4H-SiC (P63mc), Fe on Si's site, 4H polytype, hexagonal (h) Si site, neutral, 1e20 defects/cm³, averaged over directions by PBEsol (partly with r²SCAN force constants) + T-matrix and Boltzmann transport (remark: the same calculation in r2SCAN missed its lab check; from a small supercell, whose images affect the defect strongly) -> lattice thermal conductivity κ_L at 300 K for a boundary mean free path of 20 nm 25.1 W m-1 K-1, lattice thermal conductivity κ_L at 300 K for a boundary mean free path of 100 nm 55.4 W m-1 K-1, lattice thermal conductivity κ_L at 300 K for a boundary mean free path of 1000 nm 114 W m-1 K-1